Calculated properties

Formula & Space group & Functional & Result \\
\hline
Sr$_{2}$MgPuO$_{6}$ & P2$_{1}$/c & DFT-r2SCAN & distance to the convex hull 11 meV atom⁻¹; energy of cohesion 5.60 eV/atom; D$_{calc}$ 6.65 g/cm3; E$_{form}$ (SOC) -3.115 eV/atom \\
RbAuO & I4/mmm & DFT-r2SCAN & energy separation between the two highest valence bands 0.66 eV \\
V$_{4}$O$_{3}$F$_{9}$ & P1 & r2SCAN+U & heat of formation -2.9 eV/atom \\
MnNiPdAl & F$\bar{4}$3m & DFT-r2SCAN & abs. cross section per particle volume (small sphere in water, 400–700 nm) 24 μm²/μm³; abs. cross section per particle volume (small sphere in water, 700–1350 nm) 8.0 μm²/μm³ \\
δ-ZnAu$_{2}$(CN)$_{4}$ & C2/c & DFT-r2SCAN & EFG tensor eigenvalue V$_{zz}$ for Zn -2.55 ×10²¹ V/m²; η of the EFG at Zn 0.22; magnitude of the Zn quadrupole coupling constant 7.54 MHz; highest Zn NQR frequency 2.24 MHz \\
Zr2NiIr & Amm2 & DFT-r2SCAN & D(E$_{F}$) with spin-orbit interaction 0.76 per eV per atom; SOC-corrected cohesive energy 6.24 eV/atom \\
GdYH2Br4 & P-6m2 & r2SCAN+rVV10 & distance to the convex hull 0.0 meV atom⁻¹; energy of cohesion 4.15 eV/atom; D$_{calc}$ 5.28 g/cm3 \\
Ba$_{2}$CaPd$_{4}$Sb$_{3}$ & P$\bar{4}$m2 & r2SCAN+rVV10 & N(E$_{F}$) 0.48 per eV per atom \\